DFT results

r2SCAN run on IrMgGe (space group #129) finished: mean Bader basin volume (Mg) = 6.2 Å³, mean Bader basin volume (Ir) = 21.7 Å³, mean Bader basin volume (Ge) = 23.5 Å³
r2SCAN run on Co3V (space group #194) finished: mean Bader basin volume (V) = 9.0 Å³, mean Bader basin volume (Co) = 11.5 Å³
r2SCAN+rVV10 run on C6H6O6U (space group #58) finished: mean Bader basin volume (U) = 14.9 Å³, mean Bader basin volume (H) = 6.1 Å³, mean Bader basin volume (C) = 9.8 Å³, mean Bader basin volume (O) = 16.7 Å³
r2SCAN run on CuTb2LiO2Se2 (space group #115) finished: mean Bader basin volume (Li) = 3.2 Å³, mean Bader basin volume (Tb) = 15.1 Å³, mean Bader basin volume (Cu) = 15.3 Å³, mean Bader basin volume (O) = 12.3 Å³, mean Bader basin volume (Se) = 29.8 Å³
r2SCAN run on PtAgSr2O6 (space group #14) finished: mean Bader basin volume (Ag) = 13.9 Å³, mean Bader basin volume (Sr) = 15.8 Å³, mean Bader basin volume (Pt) = 11.5 Å³, mean Bader basin volume (O) = 12.8 Å³
r2SCAN+rVV10 run on In6CdBr8 (space group #148) finished: mean Bader basin volume (Cd) = 16.6 Å³, mean Bader basin volume (In) = 31.4 Å³, mean Bader basin volume (Br) = 36.0 Å³
r2SCAN run on ZnMg5Sc6 (space group #65) finished: mean Bader basin volume (Sc) = 17.0 Å³, mean Bader basin volume (Mg) = 24.4 Å³, mean Bader basin volume (Zn) = 35.7 Å³
r2SCAN run on Zn2Ga3Sn (space group Cmcm) finished: mean Bader basin volume (Zn) = 15.5 Å³, mean Bader basin volume (Ga) = 18.4 Å³, mean Bader basin volume (Sn) = 24.7 Å³
r2SCAN run on SnNi2La (space group #62) finished: mean Bader basin volume (La) = 22.6 Å³, mean Bader basin volume (Ni) = 16.6 Å³, mean Bader basin volume (Sn) = 22.7 Å³
r2SCAN run on Sn2Ga2Y5 (space group #64) finished: mean Bader basin volume (Y) = 18.1 Å³, mean Bader basin volume (Ga) = 33.4 Å³, mean Bader basin volume (Sn) = 42.5 Å³
r2SCAN run on RbH3Te (space group #58) finished: mean Bader basin volume (Rb) = 31.0 Å³, mean Bader basin volume (H) = 8.3 Å³, mean Bader basin volume (Te) = 52.0 Å³
r2SCAN run on ZnV5 (space group #65) finished: mean Bader basin volume (V) = 13.2 Å³, mean Bader basin volume (Zn) = 16.0 Å³
r2SCAN run on InCrSc2C (space group #123) finished: mean Bader basin volume (Sc) = 11.1 Å³, mean Bader basin volume (Cr) = 15.1 Å³, mean Bader basin volume (In) = 32.1 Å³, mean Bader basin volume (C) = 15.4 Å³
r2SCAN+rVV10 run on C12H34B12N4 (space group #2) finished: mean Bader basin volume (C) = 9.6 Å³, mean Bader basin volume (H) = 7.8 Å³, mean Bader basin volume (B) = 6.6 Å³, mean Bader basin volume (N) = 10.8 Å³
r2SCAN+rVV10 run on YbCmTe3 (space group #63) finished: mean Bader basin volume (Yb) = 16.6 Å³, mean Bader basin volume (Cm) = 22.0 Å³, mean Bader basin volume (Te) = 40.4 Å³
r2SCAN run on ZnCu6Mg5 (space group #71) finished: mean Bader basin volume (Mg) = 5.8 Å³, mean Bader basin volume (Cu) = 22.2 Å³, mean Bader basin volume (Zn) = 14.1 Å³
r2SCAN+U run on Fr2RbCoF6 (space group Immm) finished: mean Bader basin volume (Fr) = 38.2 Å³, mean Bader basin volume (Rb) = 23.5 Å³, mean Bader basin volume (Co) = 7.2 Å³, mean Bader basin volume (F) = 15.3 Å³
r2SCAN run on Mn2AuC (space group R-3m) finished: mean Bader basin volume (Mn) = 9.5 Å³, mean Bader basin volume (Au) = 20.1 Å³, mean Bader basin volume (C) = 10.0 Å³
r2SCAN run on Al2Fe7Y3 (space group #166) finished: mean Bader basin volume (Y) = 15.3 Å³, mean Bader basin volume (Fe) = 17.7 Å³, mean Bader basin volume (Al) = 12.6 Å³
r2SCAN run on RuNi3La2Ge4 (space group #115) finished: mean Bader basin volume (La) = 20.4 Å³, mean Bader basin volume (Ni) = 14.6 Å³, mean Bader basin volume (Ru) = 19.2 Å³, mean Bader basin volume (Ge) = 17.4 Å³
r2SCAN run on Ti2Se3 (space group Cc) finished: mean Bader basin volume (Ti) = 10.1 Å³, mean Bader basin volume (Se) = 27.1 Å³
r2SCAN run on AgMgZnF6 (space group C2/c) finished: mean Bader basin volume (Ag) = 15.6 Å³, mean Bader basin volume (Mg) = 4.4 Å³, mean Bader basin volume (Zn) = 8.6 Å³, mean Bader basin volume (F) = 13.9 Å³
r2SCAN run on GaTi6Sb (space group #38) finished: mean Bader basin volume (Ti) = 14.1 Å³, mean Bader basin volume (Ga) = 23.3 Å³, mean Bader basin volume (Sb) = 28.4 Å³
r2SCAN run on IrFe2 (space group #63) finished: mean Bader basin volume (Fe) = 10.6 Å³, mean Bader basin volume (Ir) = 18.0 Å³
r2SCAN+U run on CaMn2P4O14 (space group #1) finished: mean Bader basin volume (Ca) = 12.0 Å³, mean Bader basin volume (Mn) = 8.1 Å³, mean Bader basin volume (P) = 2.8 Å³, mean Bader basin volume (O) = 15.8 Å³
r2SCAN run on Mo4W3V4 (space group #139) finished: mean Bader basin volume (V) = 11.3 Å³, mean Bader basin volume (W) = 17.3 Å³, mean Bader basin volume (Mo) = 16.4 Å³
r2SCAN run on W2Bi3SbO12 (space group #1) finished: mean Bader basin volume (Bi) = 18.6 Å³, mean Bader basin volume (W) = 9.0 Å³, mean Bader basin volume (Sb) = 17.6 Å³, mean Bader basin volume (O) = 13.2 Å³
r2SCAN run on Fe3CrTi4 (space group #123) finished: mean Bader basin volume (Ti) = 9.8 Å³, mean Bader basin volume (Cr) = 16.5 Å³, mean Bader basin volume (Fe) = 16.3 Å³
r2SCAN+rVV10 run on U2LiK3S6 (space group #12) finished: mean Bader basin volume (K) = 20.8 Å³, mean Bader basin volume (Li) = 4.3 Å³, mean Bader basin volume (U) = 19.7 Å³, mean Bader basin volume (S) = 33.3 Å³
r2SCAN run on Al3Cu2IrY3 (space group #189) finished: mean Bader basin volume (Y) = 15.9 Å³, mean Bader basin volume (Ir) = 36.8 Å³, mean Bader basin volume (Cu) = 24.6 Å³, mean Bader basin volume (Al) = 13.3 Å³
r2SCAN+rVV10 run on BiTl4Cl7 (space group #12) finished: mean Bader basin volume (Tl) = 31.8 Å³, mean Bader basin volume (Bi) = 19.6 Å³, mean Bader basin volume (Cl) = 31.2 Å³
r2SCAN+rVV10 run on C16H28CoN10O10 (space group #2) finished: mean Bader basin volume (Co) = 9.3 Å³, mean Bader basin volume (C) = 9.0 Å³, mean Bader basin volume (O) = 17.6 Å³, mean Bader basin volume (N) = 12.3 Å³, mean Bader basin volume (H) = 4.1 Å³